{"compound": "La₃LuO₆", "space_group": "Cm, monoclinic", "method": "PBEsol", "highest Gamma-point phonon wavenumber of the calculated cell [1/cm]": 545.2}
{"compound": "Ba₃SiS₂O₃", "space_group": "R3m, rhombohedral", "method": "SevenNet-0+D3(BJ) (machine-learned potential)", "highest Gamma-point phonon wavenumber of the calculated cell [1/cm]": 855.1}
{"compound": "Hg₈S₆TeSe", "space_group": "Pm, monoclinic", "method": "PET-OMat-S (machine-learned potential)", "highest Gamma-point phonon wavenumber of the calculated cell [1/cm]": 251.7, "ΔE_mix vs. Pmn21 Hg₄S₃Se and Pmn21 Hg₄S₃Te [meV atom⁻¹]": 1.436}
{"compound": "Ba₃SrNi₂Bi₂O₁₂", "space_group": "P-4m2, tetragonal", "method": "PET-OMAD-S (machine-learned potential)", "highest Gamma-point phonon wavenumber of the calculated cell [1/cm]": 555.0, "ΔE_mix vs. Fm-3m Ba₂NiBiO₆ and Fm-3m Sr₂NiBiO₆ [meV atom⁻¹]": 1.227}
{"compound": "UWO₄F₄", "system": "sheet", "method": "SevenNet-0 (machine-learned potential)", "highest Gamma-point phonon wavenumber of the calculated cell [1/cm]": 1029}
{"compound": "SnBi₃AsS₇", "space_group": "Cm, monoclinic", "method": "PET-MAD-S 1.6 (machine-learned potential)", "highest Gamma-point phonon wavenumber of the calculated cell [1/cm]": 352.9}
{"compound": "ZrTa₃Si₄C₈", "space_group": "P1, triclinic", "method": "SevenNet-l3i5 (machine-learned potential)", "highest Gamma-point phonon wavenumber of the calculated cell [1/cm]": 808.1, "ΔE_mix vs. Cm TaSiC₂ and Cm ZrSiC₂ [meV atom⁻¹]": -14.03}
{"compound": "Ti₄Sb₄TeSe₃", "space_group": "C2, monoclinic", "method": "PET-MAD-S 1.6 (machine-learned potential)", "highest Gamma-point phonon wavenumber of the calculated cell [1/cm]": 281.4, "ΔE_mix vs. Immm TiSbTe and Immm TiSbSe [meV atom⁻¹]": 10.44}
{"compound": "Mg₆STe₄Se", "space_group": "C2, monoclinic", "method": "PBEsol", "highest Gamma-point phonon wavenumber of the calculated cell [1/cm]": 304.5}
{"compound": "La2GaAl4Si", "space_group": "Amm2", "method": "PBEsol", "highest Gamma-point phonon wavenumber of the calculated cell [1/cm]": 322.8}
{"compound": "MgTaVO6", "space_group": "Cm", "method": "PET-OMAD-S (machine-learned potential)", "highest Gamma-point phonon wavenumber of the calculated cell [1/cm]": 902.5}
{"compound": "Np₄AsP₃", "space_group": "Im-3m, cubic", "method": "r²SCAN", "remark": "doubtful", "highest Gamma-point phonon wavenumber of the calculated cell [1/cm]": 217.9}
{"compound": "K₃HSe₂O₈", "space_group": "C2/m, monoclinic", "method": "MACE-MPA-0 (machine-learned potential)", "highest Gamma-point phonon wavenumber of the calculated cell [1/cm]": 1555}
{"compound": "Mo3WAu8", "space_group": "Imm2", "method": "MACE-MPA-0 (machine-learned potential)", "highest Gamma-point phonon wavenumber of the calculated cell [1/cm]": 169.2, "ΔE_mix vs. Cmcm MoAu₂ and Cmcm WAu₂ [meV atom⁻¹]": -2.901}
{"compound": "In2Ga2TeS3", "space_group": "Fmm2", "method": "PBEsol", "highest Gamma-point phonon wavenumber of the calculated cell [1/cm]": 363.8}
{"compound": "KLiNb₂O₆", "space_group": "R3, rhombohedral", "method": "SevenNet-0+D3(BJ) (machine-learned potential)", "highest Gamma-point phonon wavenumber of the calculated cell [1/cm]": 884.5}
{"compound": "Ba₂Ir₂SO₃", "space_group": "Pm, monoclinic", "method": "MACE-MPA-0 (machine-learned potential)", "highest Gamma-point phonon wavenumber of the calculated cell [1/cm]": 454.0}
{"compound": "Pd3Au3Ag3InSn5", "space_group": "R3", "method": "PET-OMat-S (machine-learned potential)", "highest Gamma-point phonon wavenumber of the calculated cell [1/cm]": 172.3}
{"compound": "Pb₂SiO₄", "space_group": "Pnma, orthorhombic", "method": "MACE-MPA-0 (machine-learned potential)", "highest Gamma-point phonon wavenumber of the calculated cell [1/cm]": 875.5}
{"compound": "Rb₄TiVF₁₀", "space_group": "C2/m, monoclinic", "method": "CHGNet 0.3.0 (machine-learned potential)", "highest Gamma-point phonon wavenumber of the calculated cell [1/cm]": 506.5, "ΔE_mix vs. Immm Rb₂TiF₅ and Immm Rb₂VF₅ [meV atom⁻¹]": -29.86}
{"compound": "BeHg₃Te₃S", "space_group": "R3m, rhombohedral", "method": "SevenNet-0 (machine-learned potential)", "highest Gamma-point phonon wavenumber of the calculated cell [1/cm]": 461.6, "ΔE_mix vs. P-43m BeHg₃Te₄ and P-43m BeHg₃S₄ [meV atom⁻¹]": 10.36}
{"compound": "AgBC₄P₂N₂", "space_group": "Cmm2, orthorhombic", "method": "PET-MAD-S 1.6 (machine-learned potential)", "highest Gamma-point phonon wavenumber of the calculated cell [1/cm]": 2161}
{"compound": "Cu₄I₃Cl", "space_group": "P-43m, cubic", "method": "r²SCAN", "highest Gamma-point phonon wavenumber of the calculated cell [1/cm]": 185.0, "ΔE_mix vs. F-43m CuI and F-43m CuCl [meV atom⁻¹]": 20.80}
{"compound": "YSc3BiTe3", "space_group": "Amm2", "method": "PET-MAD-S 1.6 (machine-learned potential)", "highest Gamma-point phonon wavenumber of the calculated cell [1/cm]": 197.8, "ΔE_mix vs. Cmmm Sc₄BiTe₃ and Cmmm Y₄BiTe₃ [meV atom⁻¹]": 7.401}
{"compound": "NbVW₂O₁₀", "space_group": "C2, monoclinic", "method": "PET-OMat-S (machine-learned potential)", "highest Gamma-point phonon wavenumber of the calculated cell [1/cm]": 951.9}
{"compound": "Zr₂Ti₃Al₃", "space_group": "F222, orthorhombic", "method": "EAM (force field)", "highest Gamma-point phonon wavenumber of the calculated cell [1/cm]": 260.2, "ΔE_mix vs. Fmmm Ti₅Al₃ and Fmmm Zr₅Al₃ [meV atom⁻¹]": -31.10}
{"compound": "LiCuNb₂Se₆", "space_group": "R3, rhombohedral", "method": "MACE-MPA-0 (machine-learned potential)", "highest Gamma-point phonon wavenumber of the calculated cell [1/cm]": 342.8, "ΔE_mix vs. R-3 CuNbSe₃ and R-3 LiNbSe₃ [meV atom⁻¹]": 4.093}
{"compound": "SiGeC₄N₈", "space_group": "P-43m, cubic", "method": "PBEsol", "highest Gamma-point phonon wavenumber of the calculated cell [1/cm]": 2453}
{"compound": "RbKSrCr₂O₈", "space_group": "R3m, rhombohedral", "method": "PBEsol", "highest Gamma-point phonon wavenumber of the calculated cell [1/cm]": 963.8}
{"compound": "Mg₃ZnS₂Se₂", "space_group": "Pm, monoclinic", "method": "PBEsol", "highest Gamma-point phonon wavenumber of the calculated cell [1/cm]": 346.9, "ΔE_mix vs. Pmn21 Zn₂SSe and Pmn21 Mg₂SSe [meV atom⁻¹]": 17.07}
{"compound": "CaTiS₃", "space_group": "I4/mcm, tetragonal", "method": "MACE-MPA-0 (machine-learned potential)", "highest Gamma-point phonon wavenumber of the calculated cell [1/cm]": 400.5}
{"compound": "Ba₄HfSn₂RuO₁₂", "space_group": "R-3m, rhombohedral", "method": "MACE-MPA-0 (machine-learned potential)", "highest Gamma-point phonon wavenumber of the calculated cell [1/cm]": 781.3, "ΔE_mix vs. R-3m Ba₄HfRu₃O₁₂ and R-3m Ba₄HfSn₃O₁₂ [meV atom⁻¹]": -7.315}